compound & space group & functional & atomic volume [Å^3/atom] \\
\hline
Na4Be4As3P & Imm2 & DFT-PBEsol & 18.1 \\
CoNiAl4 & P4/mmm & EAM (force field) & 14.9 \\
TiNbMoGa & Cmm2, orthorhombic & MS-PBEl & 16.1 \\
Ba2HfZrAu4Ga4 & Imm2, orthorhombic & SevenNet-l3i5 (machine-learned potential) & 23.8 \\